| formula | space group | case | theory | remark | result |
|---|---|---|---|---|---|
| Cs$_{3}$S$_{4}$I$_{9}$ | No. 3 | gap: HSE06, wavelength: 589, thickness: 500 | r2SCAN+rVV10 with independent particles and HSE06's gap, where absorption reaches 1 per μm | - | photon energy at which absorption reaches 1 per μm 2.69 eV |
| Hg$_{3}$Ge$_{2}$O$_{5}$ | No. 5 | - | r2SCAN with independent particles and HSE06's gap, where absorption reaches 1 per μm | by direct transitions alone, 0.83 eV above the indirect gap | photon energy at which absorption reaches 1 per μm 2.27 eV |
| cubic zinc telluride | - | - | r2SCAN+rVV10 with independent particles and r2SCAN+rVV10's gap, where absorption reaches 1 per μm | - | photon energy at which absorption reaches 1 per μm 1.88 eV |
| PdIBr | No. 14 | - | an independent-particle absorption spectrum (r2SCAN+rVV10, shifted to HSE06's gap) | - | photon energy at which absorption reaches 1 per μm 1.63 eV; electronic permittivity by independent particles 10.38; spread of the onset of absorption between polarisations 0.27 eV; computed height of the onset of absorption above the band gap 0.02 eV |
| Pb2SBr2 | R-3m | - | r2SCAN+rVV10 with independent particles and r2SCAN+rVV10's gap, where absorption reaches 1 per μm | - | photon energy at which absorption reaches 1 per μm 2.41 eV |
| paraelectric antimony sulfide iodide | - | - | r2SCAN+D4 with independent particles and r2SCAN+D4's gap, where absorption reaches 1 per μm | by direct transitions alone, 0.13 eV above the indirect gap | photon energy at which absorption reaches 1 per μm 2.05 eV |
| RbCuO (rubidium copper oxide) | No. 139 | - | an independent-particle absorption spectrum (r2SCAN, shifted to HSE06's gap) | 0.34 eV above the gap | photon energy at which absorption reaches 1 per μm 3.10 eV |
| NbRbSeS$_{2}$ | No. 9 | - | an independent-particle absorption spectrum (r2SCAN+rVV10, shifted to HSE06's gap) | - | photon energy at which absorption reaches 1 per μm 1.45 eV; electronic permittivity by independent particles 7.88; spread of the onset of absorption between polarisations 0.41 eV; computed height of the onset of absorption above the band gap 0.69 eV |